First-principles data

orthorhombic Li5 S4 Y1 in Immm by Boltzmann equation in r2SCAN+rVV10 => fractional contribution of intermode tunnelling to κ<sub>ph</sub> at T = 300 K from the phonon Boltzmann equation in r2SCAN 5.06 %, ratio of maximum to minimum directional lattice thermal conductivity at 300 K from the Boltzmann transport equation with the r2SCAN functional 1.91, lattice contribution to the thermal conductivity along the least conducting axis at 300 K, calculated by solving the BTE with the r²SCAN functional 3.74 W/mK, average phonon broadening relative to mode frequency at 300 K from the BTE with the r2SCAN functional 2.49 %, isotropically averaged lattice contribution to the thermal conductivity at 300 K (vdW-corrected r2SCAN) 4.95 W/mK
Zn4BeS5 in I-4m2 by Boltzmann equation in r2SCAN => fractional contribution of intermode tunnelling to κ<sub>ph</sub> at T = 300 K from the phonon Boltzmann equation in r2SCAN 0.80 %, ratio of maximum to minimum directional lattice thermal conductivity at 300 K from the Boltzmann transport equation with the r2SCAN functional 1.35, lattice contribution to the thermal conductivity along the least conducting axis at 300 K, calculated by solving the BTE with the r²SCAN functional 15.91 W/mK, average phonon broadening relative to mode frequency at 300 K from the BTE with the r2SCAN functional 1.20 %, average lattice thermal conductivity at 300 K (r2SCAN) 19.7 W/mK